DFT results

With r²SCAN, we obtain for the (11-20) surface of BaIr2PdGa4 in R-3m (10.6 Å film) an E_surf of 1.09 J m-2.

With PET-MAD-S 1.6 (machine-learned potential), we obtain for the (010) face of orthorhombic SrCa2Au in Pnma, #62 (5.0 Å thick layer) an E_surf of 0.52 J m-2.

Calculations on the (110) face of tetragonal Ir4Zn5 in I4/mmm, #139 (11.2 Å thick layer) with r²SCAN yield an E_surf of 2.38 J m-2.

With PBEsol+D3, we obtain for the (010) face of monoclinic Lu2Si2O7 in P2_1/c, #14 (5.3 Å thick layer) (remark: doubtful: it includes the strain energy of another functional's geometry) an E_surf of 1.53 J m-2.

Calculations on the (010) face of orthorhombic MgZrNi2 in Amm2, #38 (5.0 Å thick layer) with PBEsol yield an E_surf of 1.82 J m-2.

Calculations on the (11-20) face of rhombohedral BaRh2In in R-3m, #166 (6.9 Å thick layer) with vdW-DF-C09 (remark: doubtful: it includes the strain energy of another functional's geometry) yield an E_surf of 1.29 J m-2.

Calculations on the (010) face of monoclinic Ca5MgS6 in C2/m, #12 (11.8 Å thick layer) with PBEsol yield an E_surf of 0.97 J m-2.

Calculations on the (110) face of tetragonal Fe4Rh5Zn in P4/mmm, #123 (8.4 Å thick layer) with HISS (remark: doubtful: it includes the strain energy of another functional's geometry) yield an E_surf of 2.14 J m-2.